DFT results

Calculations on CoTc (P4/mmm) with MACE-MPA-0 (machine-learned potential) yield an energy of mixing from Tc and Co in the Fm-3m structure of 15.18 meV/atom.